Calculated properties

Compound, Case, Theory, Remark, Smallest bonded Si–O distance [Å], Largest bonded Si–O distance [Å], Surface–adsorbate Si–F bond length [Å]
"dried amorphous SiO2, with strained, exposed Si and 1.4 free OH per nm²", "surface Si atom (bonded to 3 O, and to F of the adsorbate; 1.5 Å below the adsorbate-free surface's top heavy atom) beside reacted HfF4 (split into F2Hf (on O) and 2 × F (on Si)), coverage 0.69 per nm²", r²SCAN+rVV10, "one small patch, and a learned potential made the glass; the surface is metastable, as it has a lower form; other products may be lower", 1.62, 1.65, 1.58